First-principles data

1. hafnium diboride (space group P6/mmm), migration of the H interstitial, without tunneling correction, along the fastest diffusion direction, parallel to the (001) plane, p(H2) = 1 bar, dilute-solution approximation, compound formation ignored: r2SCAN+rVV10 + harmonic transition-state theory on rescaled r2SCAN geometries and vibrations (remark: not checked against measurements) log₁₀[Φ/(atoms m⁻¹ s⁻¹)] at 100 °C -12.8, log₁₀[Φ/(atoms m⁻¹ s⁻¹)] at 400 °C 1.2, log₁₀[Φ/(atoms m⁻¹ s⁻¹)] at 800 °C 7.7
2. β-trisilicon tetranitride, (Al_Si + C_Si) complex, spin-polarized, total moment 1 μB at charge state -2 and 0 μB at charge state -3: DD-r2SCAN (remark: the pair isn't bound at some charges; such barriers missed their lab check, and real ones can be far lower) classical thermal barrier for electron capture from the 1D configuration-coordinate model, starting charge state -2 0.04 eV, Marcus barrier for electron capture in charge state -2 0.02 eV, hole capture barrier from Marcus theory (initial charge state -3) 1.37 eV
3. gaseous Cu(CO)3, name: tricarbonylcopper: G0W0@ωB97X-D3(BJ)//ωB97X-D3(BJ) (remark: not checked against measurements) binding energy of occupied level 1 counted down from the HOMO, degenerate levels counted once 5.9 eV, binding energy of occupied level 2 counted down from the HOMO, degenerate levels counted once 10.5 eV, binding energy of occupied level 3 counted down from the HOMO, degenerate levels counted once 11.0 eV, binding energy of occupied level 4 counted down from the HOMO, degenerate levels counted once 11.3 eV, binding energy of occupied level 5 counted down from the HOMO, degenerate levels counted once 15.4 eV, binding energy of occupied level 6 counted down from the HOMO, degenerate levels counted once 15.9 eV
4. hafnium zirconate (space group Pc), (Sr_Hf + Y_Hf) complex, polar orthorhombic phase, Hf and Zr in alternate (001) planes, charge 0, spin 1/2, about C1 symmetry, nucleus: Sr with 8 O at 2.34 to 2.86 Å, part of the defect, 2.45 Å from the atom with the most spin: r2SCAN on HSE06 geometries (remark: a lower, rearranged state exists) electric quadrupole coupling constant of strontium-87 -85.9 MHz, atomic spin population (Voronoi partitioning) 0.000 electrons
5. gaseous SiMe2(NEtMe), name: (ethylmethylamido)dimethylsilicon: G0W0@ωB97X-D3(BJ)//ωB97X-D3(BJ) (remark: not checked against measurements) binding energy of occupied level 1 counted down from the HOMO, degenerate levels counted once 6.7 eV, binding energy of occupied level 2 counted down from the HOMO, degenerate levels counted once 8.7 eV, binding energy of occupied level 3 counted down from the HOMO, degenerate levels counted once 9.4 eV, binding energy of occupied level 4 counted down from the HOMO, degenerate levels counted once 10.8 eV, binding energy of occupied level 5 counted down from the HOMO, degenerate levels counted once 11.1 eV, binding energy of occupied level 6 counted down from the HOMO, degenerate levels counted once 11.7 eV
6. amorphous In-Zn oxide (In:Zn = 1:1), Zn atom (bonded to 4 O; 2.87 Å from the defect) at interstitial H (charge -1; as H on metal; nearest metals Zn at 1.7 Å, In at 1.9 Å, Zn at 2.9 Å, Zn at 3.3 Å and Zn at 3.4 Å): HSE06 on r2SCAN geometries (remark: such values missed their lab check; a learned potential made the glass; usually not the lowest form at this charge; includes a lasting rearrangement of the glass) ⁶⁷Zn quadrupole coupling C_Q (eQV_zz/h) -20.3 MHz
7. quartz (silicon(IV) oxide) (space group P3_221), Hg_Si center, q = -1, S = 1/2, approximately C2 symmetry: DFT-HSE06 net unpaired spin on all mercury atoms combined 0.23 electrons, net unpaired spin on all oxygen atoms combined 0.76 electrons, net unpaired spin on all silicon atoms combined 0.01 electrons
8. reaction Al(C2H5)2(Cp)* → Al(C2H5)2* + (Cp)* on Al-terminated Ni2Al3(10-11): optB88-vdW//rev-vdW-DF2 (remark: the same calculation in rev-vdW-DF2 missed its lab check; an adsorbate's ring lies on the surface, and has nearly left its metal; the barrier may be too low, as DFT didn't follow the whole path) energy barrier for the surface reaction from the adsorbed initial state 0.33 eV
9. non-crystalline Ga-Zn oxide of metal composition Ga:Zn = 1:2, Zn atom (bonded to 4 O; 3.65 Å from the defect) at interstitial H (charge +1; as a hydroxyl; nearest metals Zn at 2.3 Å, Zn at 2.4 Å, Ga at 2.5 Å, Zn at 2.5 Å and Zn at 2.5 Å): LAK on r2SCAN geometries (remark: such values missed their lab check; a learned potential made the glass) ⁶⁷Zn quadrupole coupling C_Q (eQV_zz/h) 19.9 MHz
10. the transition state of the gas-phase protolysis Mo(CH2CHCH2)4 + HI → Mo(CH2CHCH2)3I + CH3CHCH2, singlet path, step 2 of 2: ωB97X-D3(BJ) Mo–C separation for the bond that undergoes scission in the reaction 2.60 Å, molybdenum-carbon bond order from Mayer analysis for the bond that the reaction breaks 0.86, H–I separation for the bond that undergoes scission in the reaction 3.84 Å, hydrogen-iodine bond order from Mayer analysis for the bond that the reaction breaks 0.00, d(Mo–I) for the bond formed by the reaction 4.52 Å, molybdenum-iodine bond order from Mayer analysis for the bond that the reaction forms 0.06
11. bare Co(0001), surface Co atom (bonded to 9 Co, and to Si of the adsorbate; level with the adsorbate-free surface's top heavy atom) beside the adsorbed product of the step SiH3(NiPr2) → SiH3* + NiPr2*, coverage 1.19 per nm²: r2SCAN ΔSCF on r2SCAN+rVV10 geometries (remark: its lab check passed, but had no case like this; its calibration, in a metal, may not carry over; the product may have lower forms; about the mean of a spin-split line) Co 2p3/2 core-level binding energy relative to EF (calibrated against one experimental peak) 778.39 eV
12. elementary step *N2H4 → 2 *NH2 on Mo(110) in the presence of 1.7 preadsorbed C6H6 species per nm², 1.75 nm² surface supercell: r2SCAN+rVV10//rev-vdW-DF2 (remark: the same calculation in rev-vdW-DF2 missed its lab check on clean surfaces' barriers; any barrier to entering the layer is left out) transition-state energy referenced to the vapour-phase reactant -1.17 eV